DFT results

Crystal	Symmetry	Theory	Result
La6AsP3	Cm	r2SCAN	volume 32.8 Å³/atom
Li5In4	P-3m1	r2SCAN	computed band gap 0.00 eV